First-principles data

Calculations on monoclinic Pb$_{2}$Sn$_{2}$HgS$_{5}$ (Cm) (ε$_{biax}$ = +1.5% in the (010) plane, all other strains zero) with RS-DDH+SOC yield a calculated smallest valence-to-conduction band gap at the same k-point of 0.871 eV. Calculations on orthorhombic Zn$_{2}$Al (Cmmm) with vdW-DF-C09 yield a N(E) within ~0.2 eV of E$_{F}$ of 0.287 states/eV per atom. With r²SCAN, we obtain for YGa4AlN6 (P3m1) a cell volume per atom of 12 A^3/atom. Calculations on tetragonal LaBiO$_{2}$I$_{2}$ (P4mm) with GGA-PBEsol yield a bulk modulus K of 26 GPa. Calculations on tetragonal AgRhPt$_{2}$Al$_{4}$ (P4mm) with SOGGA11 yield a formation energy from the elements of -0.8 eV per atom. Calculations on trigonal CrCoSe$_{2}$ (P$\bar{3}$1m) with r²SCAN yield a magnetic moment per atom of 1.2 μ_B/atom. With PET-OMat-S (machine-learned potential), we obtain for tetragonal Mg$_{3}$Ti$_{2}$Ru (P4/mmm) an elastic tensor component C$_{44}$ of 36.76 GPa, a ν$_{VRH}$ of 0.319, a longitudinal sound velocity v$_{l}$ (polycrystalline) of 5.039 km/s, a transverse wave speed c$_{T}$ in a polycrystalline solid of 2.596 km/s and a Debye temperature from elastic wave velocities of 324.8 K. Calculations on NaCl-type BaTe with GGA-PBEsol yield an a-axis lattice constant of 6.954 Å, a crystallographic density D$_{x}$ of 5.234 g/cm³, a mean NN distance of 3.477 Å, a shortest center-to-vertex distance in the Ba coordination polyhedron of 3.477 Å and a distance from barium to the furthest atom in its first coordination sphere of 3.477 Å. Experimentally, BaTe (Fm-3m) has a = 7 Å (cF8) and a density of 5.13 g/cm³ (298 K). Calculations on cubic NbNiGe (F$\bar{4}$3m) with TPSS yield a cell volume per atom of 15 A^3/atom. Calculations on tetragonal YPd$_{2}$Ge$_{2}$ (I4/mmm) ([100] axis strained uniaxially by +0.5%) with GGA-PBEsol yield a cell volume per atom of 18 A^3/atom. With MS-B86bl, we obtain for tetragonal SrMg$_{2}$Zn$_{2}$ (I4/mmm) a calculated band gap of 0.0 eV. With GGA-PBEsol, we obtain for tetragonal TaPt$_{2}$ (I4/mmm) an elastic tensor component C$_{13}$ of 190.2 GPa, an elastic tensor component C$_{33}$ of 497.6 GPa, an elastic tensor component C$_{44}$ of 103.5 GPa, a direction-averaged Drude plasma frequency of 4.594 eV, a Drude ħω_p (ab-plane component) of 4.727 eV and a c-axis Drude plasma frequency of 4.316 eV. Calculations on monoclinic CsKPdO$_{2}$ (C2/m) with MACE-MPA-0 (machine-learned potential) yield a formation energy from the elements of -1.0 eV per atom. With SG4, we obtain for monoclinic Hg₄STeSe₂ (Cm) a Debye temperature from elastic wave velocities of 137.9 K. With RS-DDH, we obtain for Li₂TiI₆ (R-3) (on the lattice of Li2HfI6) a calculated smallest valence-to-conduction band gap at the same k-point of 2.211 eV. With LDA, we obtain for orthorhombic Li$_{2}$CdSiS$_{2}$Te$_{2}$ (Fmm2) (remark: doubtful) an average electron effective mass of 0.21 m0.